| compound | symmetry | system | theory | result |
|---|---|---|---|---|
| Rb2HfCl6 (rubidium hafnium chloride) | - | (10-11)-oriented film, film thickness ~12 Å, {111}-oriented with respect to the parent cubic axes | HSE12 | electron affinity 2.1 eV |
| tetragonal Mn3Pd12Sb | P4/mmm | neutral Pd vacancy (V_Pd) (site 1 of 5), 32-site supercell | PBEsol+DMFT | largest long-lived d-shell local moment in the paramagnetic state 4.194 μB; largest instantaneous d-shell magnetic moment 4.272 μB |
| tetragonal CdSn4Te5 | I4 | - | PBEsol | unit cell dimension a 9.837 Å; cell length c 6.238 Å; ρ 6.741 g/cm3; average distance from each atom to its closest neighbor 3.068 Å; closest atom–atom distance 3.035 Å |
| tetragonal Ta5W3 | P4/mmm | (110) facet, 9.1-Å-thick slab | r2SCAN+SOC | DOS near EF (about ±0.2 eV) 0.914 states/eV per atom |